DFT results

Mo2InC in P-6m2, No. 187 by r²SCAN → density of states within about 0.2 eV of the Fermi level 0.544 states/eV per atom, mean Fermi velocity 3.911 10⁵ m/s, Drude plasma energy (mean over directions) 4.422 eV, Drude plasma energy (in the basal plane) 4.867 eV, Drude plasma energy (along c) 3.362 eV, resistivity times mean free path, ρλ (mean over directions) 11.28 10⁻¹⁶ Ω m²
Sc3Ir2Cu in P4/mmm, No. 123 by r²SCAN (remark: doubtful) → density of states within about 0.2 eV of the Fermi level 0.433 states/eV per atom
MoWGe4 in Cmmm, No. 65, at 3 GPa by r²SCAN → density of states within about 0.2 eV of the Fermi level 0.172 states/eV per atom
LaC2 in I4/mmm, on the lattice of EuC2 by HISS → density of states within about 0.2 eV of the Fermi level 0.289 states/eV per atom, mean Fermi velocity 8.782 10⁵ m/s
TaRhPt in P6_3/mmc, No. 194, using the TaRhCo cell parameters by MS-PBEl → density of states within about 0.2 eV of the Fermi level 0.464 states/eV per atom
MnCuGa in P6_3/mmc, No. 194 by DFT-LDA → density of states within about 0.2 eV of the Fermi level 0.613 states/eV per atom, spin polarisation near the Fermi level -29.96 %, largest spin moment on one atom 2.614 μB
TiTaNbMo3 in Cmm2 by rev-vdW-DF2 → density of states within about 0.2 eV of the Fermi level 0.948 states/eV per atom
MgRhPdZn in F-43m, No. 216 by r²SCAN → density of states within about 0.2 eV of the Fermi level 0.294 states/eV per atom, mean Fermi velocity 6.938 10⁵ m/s
VNi5 in P4/mmm, No. 123 by HSE → density of states within about 0.2 eV of the Fermi level 0.491 states/eV per atom, spin polarisation near the Fermi level -29.08 %, largest spin moment on one atom 1.063 μB
ZrSi2 in I4/mmm, No. 139 by mBEEF → density of states within about 0.2 eV of the Fermi level 0.680 states/eV per atom, mean Fermi velocity 5.226 10⁵ m/s, energy relative to the Cmcm structure 304.7 meV/atom
FeMn3B2 in Fmm2, No. 42 by rMS-RPBEl → density of states within about 0.2 eV of the Fermi level 0.926 states/eV per atom
CaTiGa in P4/nmm, No. 129, using the CaScGa cell parameters by WC → density of states within about 0.2 eV of the Fermi level 0.700 states/eV per atom